formula  symmetry  system  method  result
orthorhombic ordered Sr0.5Ca0.5Cl2  Cmmm  -  DFT (LDA)  average volume per atom 28.7 Å3/atom
orthorhombic TiTaW4  Cmmm  -  DFT-r2SCAN  electronic DOS in a window of about ±0.4 eV centered on the Fermi energy 0.690 states/eV per atom
monoclinic CdZn3S3Te  Cm  -  DFT-PBEsol  computed direct band gap 0.239 eV
monoclinic Cd3Zn2S3Te2  Cm  Al_Cd (site 2 of 3), 1 in 9  PET-OMat-S (machine-learned potential)  substitutional energy 0.00 eV